Simulation summary

NiSi(010) (bare, space group Pnma, shortest axis b), reaction Ru(EtCp)2 → C14H17Ru* + H* (by C-H scission; Ru(EtCp)2 = bis(ethylcyclopentadienyl)ruthenium), 1.13 nm² periodic slab, gas held at 10 Pa by transition-state theory on optB88-vdW//r2SCAN+rVV10 (remark: r2SCAN+rVV10 missed its lab check on sticking probabilities; a higher saddle may lie on the way; assumes that the H is carried off; crowded by its periodic images; the adsorbed molecule has a nearly broken bond; the slab has a lower form; with estimated vibrations) → log10 of the net rate per site in s⁻¹ at 150 °C, ignoring competing reactions 1.8, log10 of the net rate per site in s⁻¹ at 250 °C, ignoring competing reactions 3.8, log10 of the net rate per site in s⁻¹ at 350 °C, ignoring competing reactions 4.1, log10 of the net rate per site in s⁻¹ at 450 °C, ignoring competing reactions 4.1